Simulation summary

## CaRhP(001) slab (P213, cubic), 12.3-Å-thick slab
DFT (r2SCAN) results
mean density of states in a window of roughly ±0.2 eV centred on E_F: 0.464 states/eV per atom

## Ta4V9 (R-3m, rhombohedral), vanadium-site Cr (Cr_V) (6-fold site), 1-in-36 replacement
DFT (r2SCAN) results
ΔE_sub: 0.09 eV

## ilmenite-type ZnSnO3 (R-3, rhombohedral), Zn-site Ca (CaZn), 1-in-8 replacement
MACE-MPA-0 (machine-learned potential) results
ΔE_sub: -3.45 eV

## Fe4CoPd2Ni (P4mm), (110) surface, 5.6 Å film
EAM (force field) results
surface energy: 1.70 J/m²